{"formula": "calcite-type GaBO3", "sg": "R-3c", "xc": "r2SCAN meta-GGA", "effective mass of electrons [m₀]": 0.57}
{"formula": "hexagonal WSeTe", "sg": "P-6m2", "case": "+3% equibiaxial strain in (0001), other strain components zero", "xc": "vdW-DF-cx", "remark": "doubtful: the gap is so narrow that the bands may be inverted", "effective mass of electrons [m₀]": 0.46}